Compound  System  Theory  Remark  Result
Si-site-doped SiGe (F-43m) with 2.2×10²⁰ Sn atoms per cm³ (0.926% of that sublattice)  ordered alloy, periodic array of neutral dopants, at the undoped r2SCAN lattice, no spin-orbit coupling  r2SCAN  the same calculation in HSE06 missed its lab check  theoretical doping-induced change in the separation of the host-like conduction and valence band edges -0.008 eV
H-covered Si(110) with one adatom bound to each topmost Si  etch step (*Si)(*SiH)2Si(OH) + H2O(g) + NH3(g) → (*Si)(*SiH)Si(OH)2 + *SiH2 + NH3(g) (H2O breaking the Si-Si chain bond, with NH3 as the proton's relay), 1.25 nm² cell  r²SCAN+rVV10  -  lower bound for the imaginary wavenumber at the transition state 776 1/cm
CO2(ads) → CO(ads) + O(ads) on Al-terminated RuAl(100)  -  harmonic transition-state theory on RPBE//rev-vdW-DF2  -  decadic logarithm of the forward rate coefficient in s⁻¹ at 200 °C 5.3; decadic logarithm of the forward rate coefficient in s⁻¹ at 300 °C 6.8; decadic logarithm of the forward rate coefficient in s⁻¹ at 400 °C 7.8; log10(k_rev/s⁻¹) at 300 °C, per site at unit coverages 6.0; common logarithm of the reaction probability per molecule striking the surface from the gas at 300 °C -2.3
reaction Pt(MeCp)(CH3)3(g) + 1/3 Si3H8(g) → PtSi(s) + cyclo[C(CH2)CHCHCHCH](g) + 3/2 C2H4(g) + 10/3 H2(g)  -  r²SCAN+rVV10//rev-vdW-DF2  this method missed its lab check, putting depositions too far uphill  electronic reaction energy ΔE_r 0.36 eV; ΔG_rxn (200 °C, each gas at 1 bar) -2.76 eV; ΔG_rxn (300 °C, each gas at 1 bar) -3.30 eV; ΔG_rxn (400 °C, each gas at 1 bar) -3.84 eV